Simulation summary

When monoclinic Ba3Ag2S4 in C2/m is calculated with r2SCAN+rVV10 shifted to the HSE06 gap, the refractive index at 589 nm (at 19° from c) is 2.49, the refractive index at 589 nm (along b) is 2.52 and the refractive index at 589 nm (at 15° from a) is 2.56.

We ran DFT-r2SCAN on tetragonal La2YRh4Ge3 in P-4m2 and found that its shear modulus is 36.0 GPa, its Young's modulus is 98.4 GPa, its Poisson ratio is 0.37, its density is 8.35 g/cm³, its hydrostatic bulk modulus is 122 GPa and its universal anisotropy index is 0.84.

When C8H8N2Br2 in C2/m is calculated with r2SCAN+rVV10, the electrons per atom (filled shells, C 2p) is 2.8, the band centre from the valence band top (filled shells, C 2p) is -4.25 eV, the electrons per atom (filled shells, H 1s) is 0.7, the band centre from the valence band top (filled shells, H 1s) is -4.42 eV, the electrons per atom (filled shells, N 2p) is 3.5 and the band centre from the valence band top (filled shells, N 2p) is -2.43 eV.

We ran DFT-HSE06 on PtSi64 in R-3m and found that its calculated band gap is 0.84 eV.

When monoclinic BiScS3 in P2_1/m is calculated with r2SCAN+rVV10 shifted to the HSE06 gap, the refractive index at 589 nm (at 27° from a) is 3.02, the refractive index at 589 nm (along b) is 3.17 and the refractive index at 589 nm (at 41° from c) is 3.40.

When tetragonal BiNiRhO6 in P4_2nm is calculated with DFT-HSE06, the calculated least direct gap is 1.18 eV.

When tetragonal FeRu4Ga3 in P4/mmm is calculated with DFT-r2SCAN, the states at the Fermi level per eV per atom of its element (Fe 3d) is 0.38, the states at the Fermi level per eV per atom of its element (Ru 4d) is 1.38, the states at the Fermi level per eV per atom of its element (Ga 4s) is 0.009 and the states at the Fermi level per eV per atom of its element (Ga 4p) is 0.13.

When tetragonal VCo2Ga3 in P4/mmm is calculated with DFT-r2SCAN, the absorption of a small sphere in water (400 to 700 nm) is 15 μm²/μm³ and the absorption of a small sphere in water (700 to 1350 nm) is 3.5 μm²/μm³.

When monoclinic ScHf5N3 in C2/m is calculated with DFT-r2SCAN, the elastic constant (C44) is 91.4 GPa, the elastic constant (C55) is 134 GPa, the elastic constant (C66) is 75.1 GPa, the elastic constant (C15) is 13.5 GPa, the elastic constant (C25) is 0.3 GPa and the elastic constant (C35) is 12.8 GPa.

We ran DFT-r2SCAN on cubic dysprosium phosphide in Fm-3m and found that its states at the Fermi level is 0.081 per eV per atom.

We ran DFT-r2SCAN on HfCoNiSn in F-43m and found that its interband ε2 (0.5 eV) is 42, its interband ε2 (0.75 eV) is 35, its interband ε2 (1 eV) is 62, its interband ε2 (1.25 eV) is 26, its interband ε2 (1.5 eV) is 18 and its interband ε2 (2 eV) is 12.

We ran DFT-r2SCAN on tetragonal Ni8Ir in I4/mmm and found that its volume is 11.0 Å³/atom.